DFT results

crystal, case, method, remark, "Si 2p3/2 BE (vs. E_vac of the adsorbate-free surface, one-point calibration to experiment) [eV]", Si 2p3/2 binding energy shift relative to the substrate peak [eV]
H-covered Si(100)-p(2×1) with all dimers doubly occupied (one H per dimer Si), "surface Si atom (bonded to 3 Si, and to Si of the adsorbate; level with the adsorbate-free surface's top heavy atom) beside the adsorbed product of the step Si-H* + Si2Cl6 → Si-Si(SiCl3)Cl2* + HCl (SiCl3 = trichlorosilyl), surface coverage 0.85 nm⁻²", HSE06 ΔSCF on r2SCAN+rVV10 geometries, "its lab check passed, but had no case like this; the product may have lower forms", 104.16, 0.25